DFT results

Mg1 Pb4 Se5 (100) surface [C2/m], 6.1 Å film
functional: r²SCAN
surface energy: 0.39 J/m²

Ag1 Sc1 Y2 (110) surface [P4/mmm], 4.9 Å film
functional: HSE06
remark: doubtful: it includes the strain energy of another functional's geometry
surface energy: 0.85 J/m²

Ga1 Ir2 Si1 Y1 (100) surface [P4/nmm], 6.1 Å film
functional: HSE12s
remark: doubtful: it includes the strain energy of another functional's geometry
surface energy: 1.81 J/m²

Ge1 La5 Sn2 (010) surface [Pbam], 6.3 Å film
functional: PET-OMat-S (machine-learned potential)
surface energy: 0.78 J/m²

Bi5 Sb7 (010) surface [Cm], 6.6 Å film
functional: r²SCAN
surface energy: 0.46 J/m²

Cu3 Zr1 (0001) surface [P6₃/mmc], 6.3 Å film
functional: WC
remark: doubtful: it includes the strain energy of another functional's geometry
surface energy: 2.14 J/m²

Cd1 Se2 Te2 Zn3 (010) surface [Cm], 8.4 Å film
functional: HSE06
surface energy: 0.23 J/m²

Eu1 Ge1 Li2 S4 (100) surface [I4̄2m], 9.7 Å film
functional: r²SCAN
surface energy: 0.50 J/m²